At the hybrid DFT (HSE06) level, ScInSe3 [P3m1] shows a calculated E$_{gap}$ of 1.81 eV.
According to DFT (r2SCAN), the (100) surface of Cd3SSeTe [Imm2] (4.4 Å film) has a calculated E$_{gap}$ of 1.97 eV.